Simulation summary

According to AM05, MgScInSi (Pmmm, No. 47) has a volume per atom of 19.0 Å3/atom.
According to LDA, In3Ga2Al2N7 (I-4m2, No. 119) has a volume per atom of 12.5 Å3/atom.
According to HSE06, LiSrP (P63/mmc, No. 194) (in the LiSrAs lattice) has a mean distance to the closest neighbouring atom of 2.823 Å and an average of the 3 shortest interatomic distances from the P site of 2.585 Å.
According to HSE06, Sc3SiC (Pm-3m, No. 221) has a mean density of states in a window of roughly ±0.4 eV centred on EF of 0.369 states/eV per atom.